tetragonal CsGeBrCl2 (P4/mmm) by PBE -> formation energy from the elements -1.3 eV/atom
monoclinic ScAlO3 (scandium aluminate) (Cm) by SevenNet-l3i5 (machine-learned potential) (remark: without LO-TO splitting) -> highest-frequency Γ mode without LO–TO splitting 795 cm⁻¹